Calculated properties

gaseous PO2, name: phosphorus dioxide by binary-encounter-Bethe (BEB) theory on G0W0 levels//ωB97X-D3(BJ) (remark: not checked against measurements) → ionization rate constant K_iz for Maxwellian electrons at T_e = 2 eV 4.2e-17 m³/s, ionization rate constant K_iz for Maxwellian electrons at T_e = 3 eV 5.2e-16 m³/s, ionization rate constant K_iz for Maxwellian electrons at T_e = 5 eV 4.7e-15 m³/s, ionization rate constant K_iz for Maxwellian electrons at T_e = 10 eV 3.1e-14 m³/s
bare anatase TiO2(001), etch step CF4(g) → CF3 (on 1 O and 1 Ti) + F (on 1 Ti), with the surface's Ti-O parted (CF4 breaking its C-F bond), 1.28 nm² cell by r2SCAN+rVV10 (remark: the saddle covers only a later part of the step; the surface is metastable, as it has a lower form) → r(F-C) at the TS, bond broken 1.94 Å, ω_imag at the TS, lower bound on its absolute value 334 cm⁻¹
tetragonal strontium titanium oxide in I4/mcm, W_Ti center, net magnetization 0 μB (q = +2), 1 μB (q = +1) by DD-r2SCAN (remark: depends on the cell's size; may include a distortion of the host itself) → ΔQ (+2/+1) 2.23 amu^½ Å, largest single-atom relaxation between charge states +2 and +1 0.10 Å
bixbyite yttrium(III) oxide, H_i center, total magnetic moment 1 μB for q = 0 and 0 μB for q = -1, metastable configuration at q = 0 by HISS (remark: one charge is never the lowest (negative U); such values missed their lab check) → full width at half maximum of the emission band at 0 K for electron capture at charge 0 0.62 eV
4H-carborundum in P6_3mc, As_Si–v_Si, hexagonal and quasi-cubic Si sites, net spin 1 μB at charge -2 and 0 μB at charge -3, metastable configuration at charge -2 by HSE06 hybrid DFT (remark: such energies were too low in their lab check) → vertical absorption energy for exciting an electron from the defect at charge -3 to the conduction band 0.79 eV, vertical emission energy for radiative hole capture at charge state -3 2.35 eV, vertical optical transition energy for hole ionization at q = -2 3.12 eV
amorphous phase of InGaZnO4, reaction Zn-O + HBr → Zn-Br + H-O of one molecule with one Zn-O bond, averaged over 3 representative bonds by r2SCAN+rVV10 (remark: this method missed its lab check on reaction energies; a learned potential made the glass; the search is unsure in glasses with a metal; at some sites the attacked bond doesn't fully break; at some sites it includes a lasting rearrangement of the glass) → ΔE_rxn (vs. free molecule + empty glass, negative = favourable) 1.00 eV
the reaction 6 MoF5(g) → Mo(s) + 5 MoF6(g) by CCSD(T) with measured sublimation enthalpies → heat of reaction at 298 K (ΔH) -1.30 eV
gas-phase dissociation VCl3(NHtBu) → VCl3 + NHtBu by r2SCAN-D4//ωB97X-D3(BJ) (remark: not checked against measurements) → BDE at 0 K 3.13 eV
Si(111):Cl with a single Cl on every topmost Si atom, surface Si atom (bonded to 3 Si, and to F of the adsorbate; 2.1 Å below the adsorbate-free surface's top heavy atom) beside reacted ClF3 (split into Cl (on Si), 2 × F (on Si) and Cl2FSi (with Cl2Si from the slab, with no bond to the surface)), adsorbed at a surface density of 0.87 × 10¹⁴ per cm² by r2SCAN on r2SCAN+rVV10 geometries (remark: other products may be lower) → Bader atomic charge q(Si) in the electronic ground state 0.90 e, Bader charge of Si with the core hole (hole charge included) -0.31 e
zinc-blende GaP in F-43m, Sb on Ga's site, net spin 0 μB at charge 0 and 1 μB at charge -1 by DD-r2SCAN (remark: from an extrapolated curve; such barriers missed their lab check, and real ones can be far lower) → classical electron capture barrier at charge 0 from the configuration coordinate diagram 0.02 eV, Marcus-theory energy barrier to electron capture, initial charge 0 0.01 eV
h-boron nitride, O_N–Si_B, experimental lattice constants, q = -2 by r2SCAN meta-GGA (remark: such values missed their lab check) → N 1s initial-state CLS (binding-energy scale, perfect-crystal reference) of one atom at a distance of 3.7 Å from the defect centre -1.96 eV, N 1s initial-state CLS (binding-energy scale, perfect-crystal reference) of one atom at a distance of 3.8 Å from the defect centre -1.90 eV, initial-state contribution to the N 1s XPS binding-energy shift from the pristine crystal, averaged over 2 atoms 3.9 Å from the defect centre -2.12 eV
gallium(III) nitride, Ca_Ga–F_i, charge -2, Cs symmetry, local vibrational mode: the highest of 8 found about its light atoms, mostly of atoms other than the defect's F by r2SCAN meta-GGA (remark: further local modes may be missing) → modal KE fraction (N neighbour, 2.40 Å from defect F) 0.56, proportion of the vibrational mode's kinetic energy carried by an N neighbour 2.33 Å away from the F of the defect (greater share of 2 such neighbours) 0.15, fractional contribution to the mode's kinetic energy from the smaller contributor of 2 nitrogen atoms 2.33 Å from the defect's fluorine 0.15, mode kinetic energy fraction on the defect F 0.03
aqueous cleavage of the Si-O bond of Si-OH at a corner of the cage Si4O6, whose other corners bear H (a cluster model of SiO2) by water, microsolvated by 3 additional waters, in pure water, associative channel by ωB97M-V/C-PCM//B3LYP-D4 (remark: this method missed its lab check) → Gibbs free energy barrier at 25 °C (largest rise from the reactants or any preceding minimum) 56.9 kJ/mol, log10 of the Eyring rate constant per bond (s⁻¹) in pure water at 25 °C 2.8
Co(0001) slab, initially bare, with H surface coverage of 9.5 atoms per square nanometre, removal of one surface atom as Co(g), lateral cell area of 0.63 nm² by rev-vdW-DF2//r2SCAN+rVV10 (remark: not checked against measurements; an upper bound; its electronic state is in doubt) → removal energy of the most easily removed site found, with surface species providing any ligands 6.65 eV
free-standing rock-salt (Fm-3m) MgO(100) slab with 7 cation layers, 3×3 cell, bare, 1 Ba_Mg per 79 Å² cell, dopants in the second cation layer by r2SCAN on r2SCAN+rVV10 geometries (remark: not checked against measurements) → solution energy (taking up rock-salt BaO and giving off rock-salt MgO) 5.235 eV per Ba, change in E_vac(dopant side) − E_vac(far side) due to doping -0.18 eV
amorphous gallium-zinc oxide (1:1 Ga:Zn), Ga atom (bonded to 4 O; 3.28 Å from the defect) at interstitial H (charge -1; as H on metal; nearest metals Zn at 1.6 Å, Zn at 1.8 Å, Ga at 2.9 Å, Zn at 3.2 Å and Zn at 3.3 Å) by HSE06 on r2SCAN geometries (remark: such values missed their lab check; a learned potential made the glass; usually not the lowest form at this charge; the sign means little, as η is near 1) → ⁷¹Ga quadrupole coupling constant (C_Q) 14.8 MHz
all-amorphous Al2O3-on-InGa3Zn2O8 stack, O atom (bonded to 3 Al at 1.76 to 2.09 Å; 2.2 Å from the defect's centre; 3.4 Å into the amorphous Al2O3 from the interface) at an O vacancy (charge 0; 1.2 Å into the amorphous Al2O3 from the interface) in a stack by r2SCAN ΔSCF on HSE06 geometries (remark: atoms' shifts narrowly missed their lab check; one small model of the interface; includes a wider rearrangement of the stack; atoms move off their sites) → O 1s chemical shift from the average binding energy in the bulk-like region of the amorphous Al2O3 in the absence of the defect -0.97 eV
single C atom adsorbed on Ir(110) by DFT (PBEsol) → d_min(adatom–Ir) at the lowest-energy adsorption site 1.94 Å, height above the topmost atom of the clean surface at the most stable adsorption site 0.32 Å, Bader charge at the lowest-energy site -0.48 e, size of the adatom's Hirshfeld spin moment at its lowest-energy binding site 0.00 μB
clean Ru(0001), band of the rock of CH3 bonded to three Ru (the lower in wavenumber of 2 such; one mode per cell) at the reacting site after the step SiMe3* → SiMe2* + Me* (earlier: SiMe3(NMe2) dissociates at its bond to NMe2), lateral cell size 1.0 nm² by DFT (PBEsol) (remark: such values missed their lab check in r2SCAN+rVV10; the product may have lower forms) → harmonic vibrational wavenumber ν̃ 413 cm⁻¹
wurtzite AlN in P63mc, Ge on Al's site next to Ti on Al's site, charge +1, spin 1/2, about Cs symmetry, nucleus: Al with 4 N at 1.87 to 1.90 Å, 2.97 Å from the atom with the most spin, mean of 2 alike by PBEsol on HSE06 geometries → ²⁷Al C_Q 3.58 MHz, integrated spin magnetization in the atom's Voronoi volume 0.005 electrons
CuAl2 in I4/mcm, randomly placed P atoms on Al sites, 2.9 per 100 lattice sites, or 4% of the Al sites by DFT (PBEsol) → crystallographic density D_x 4.54 g cm⁻³, volumetric strain with respect to the ideal crystal with an equal number of sites (error bar of at least 0.5 percentage points) -0.7 %
amorphous indium gallium zinc oxide with an atomic ratio of In:Ga:Zn = 1:4:1, In atom (neighbours O at 2.10, 2.10, 2.12, 2.12 and 2.13 Å; nearest metal Ga at 3.23 Å; 4.43 Å from the defect) at an O vacancy holding one H (charge 0; as H on metal; the missing O was bonded to 3 Ga and 1 Zn; nearest metals Ga at 1.7 Å, Ga at 1.9 Å, Ga at 2.5 Å, Zn at 2.7 Å and Ga at 3.6 Å) by r2SCAN meta-GGA (remark: a learned potential made the glass; it may ionize in a larger cell; this form is never the stable one in HSE06) → atomic s spin population ρ_s in the PAW sphere 0.003 electrons, p-orbital spin population in the atom's PAW sphere 0.000 electrons, d-projected spin population within the atomic PAW sphere 0.000 electrons
the gas-phase reaction Ru(C2H5)Cp(CO)2 + SiCl(OSiH3)3 → Ru(C2H5)Cl(CO)2 + Si(OSiH3)3(cyclo[CHCHCHCHCH]), second reactant: a molecular model of a chloride; surface modeled: silica by PW6B95-D3(BJ)//ωB97X-D3(BJ) (remark: not checked against measurements) → enthalpy of reaction at 298 K 163.1 kJ/mol
gallium(III) arsenide, N_As–O_As, charge 0, spin 1/2, about Cs symmetry, nucleus: O with 3 Ga at 1.99 to 2.00 Å, part of the defect, 3.26 Å from the atom with the most spin by DD-PBE0 on HSE06 geometries (remark: this charge is never the stable one) → ¹⁷O isotropic hyperfine coupling constant -55.7 MHz, A_dip(¹⁷O) (A∥ = A_iso + 2A_dip) -4.24 MHz, oxygen-17 quadrupole coupling constant (QCC) 6.97 MHz, integrated spin magnetization in the atom's Voronoi volume 0.054 electrons
reaction cyclo[CCCCHCH]* → CCHCHCC* on Al-terminated D023-ZrAl3(110) by rev-vdW-DF2 → d(C–C) at the saddle point for the bond being cleaved 2.38 Å, abs(ν_imag) at the TS, rigid slab 196 cm⁻¹, Q_ads^TS (Bader, net) -3.36 e, zero-point energy correction to the forward activation energy -0.07 eV
indium(III) phosphide, Be_In–v_P, charge +2, atom: Be with 3 P at 2.14 Å, part of the defect by PBEsol ΔSCF on r2SCAN geometries (remark: such values missed their lab check, which had only other elements; one k-point can split like atoms by about 0.3 eV) → Be 1s binding energy minus that of beryllium substituting for indium in charge state -1 0.94 eV
HfO2 in Pca21, Sc on Hf's site next to interstitial H, charge -1, spin 1/2, about C1 symmetry, nucleus: Hf with 7 O at 2.05 to 2.22 Å, 4.68 Å from the atom with the most spin by HSE06 hybrid DFT (remark: hardly checked against measurements for such a metal; this charge is never the stable one; the electron may be partly the host's own; the orbital term is left out, and may be large; the isotropic part lacks core polarization) → Hf-177 isotropic HFCC 32.1 MHz, ¹⁷⁷Hf anisotropic hyperfine parameter b (A∥ = a + 2b) 0.88 MHz
PH3 adsorbed on a free monolayer of MoSe2, coverage 0.66 per nm², intact by r2SCAN+rVV10 (remark: not checked against measurements) → binding energy to the surface (negative if bound) -0.18 eV
OH-terminated α-cristobalite SiO2(101) bearing 4.9 single Si–OH groups per square nanometer, Si atom (in a molecule with no bond to the surface; bonded to 3 O and C) of intact adsorbed SiMe(OMe)3, adsorbed at a surface density of 0.61 × 10¹⁴ per cm² by r2SCAN+rVV10 → d_min(Si–O) 1.63 Å, maximum bond distance r_max(Si–O) 1.64 Å, Si–C bond length 1.85 Å, height z (z = 0 at the top heavy atom of the adsorbate-free surface) 2.1 Å
amorphous indium gallium zinc oxide with an atomic ratio of In:Ga:Zn = 1:3:6, O atom (neighbours Ga at 1.86 Å (which has 4 O), Zn at 1.91 Å (4 O), Zn at 2.00 Å (4 O), Zn at 2.14 Å (5 O); 3.31 Å from the defect) at an O vacancy with one H 3.7 Å away (charge -1; as H on metal; the missing O was bonded to 1 Ga and 3 Zn; the metals nearest to the vacant site are Ga at 1.3 Å, Ga at 1.7 Å, Zn at 2.3 Å, Zn at 3.3 Å and Zn at 3.4 Å) by LAK ΔSCF on r2SCAN geometries (remark: not checked against measurements; a learned potential made the glass; metals trap two of the electrons, and in HSE06 such forms are almost never as stable as charge +1; without the cell's charged background, about 0.2 eV higher per unit of positive charge) → core-electron binding energy shift ΔCEBE of O 1s from the O mean in the defect-free film -0.03 eV
monoclinic zirconium oxide in P2_1/c, Cl_O–Sc_Zr, charge +1, spin 1/2, on the O site with 3 Zr at a mean 2.09 Å, about C1 symmetry, nucleus: Sc with 6 O at 2.01 to 2.30 Å and 1 Cl at 2.41 Å, part of the defect, 2.3 Å from the atom with the most spin by HSE06 hybrid DFT (remark: not checked against measurements; this charge is never the stable one; the sign means little, as η is near 1) → eQV_zz/h at the ⁴⁵Sc nucleus 18.5 MHz, η 0.94
F_i in a-In-Ga-Zn-O (In:Ga:Zn = 1:2:1), mean value over the sites by HISS + transition-state theory with r2SCAN prefactors (remark: a learned potential made the glass; not checked against measurements; a lower hop is often missed; one hop doesn't show how mobile it is) → log10 of the F jump frequency per second via the lowest-barrier path, q = -1, at 100 °C -0.5, log10 of the F jump frequency per second via the lowest-barrier path, q = -1, at 250 °C 3.3, log10 of the F jump frequency per second via the lowest-barrier path, q = -1, at 400 °C 5.4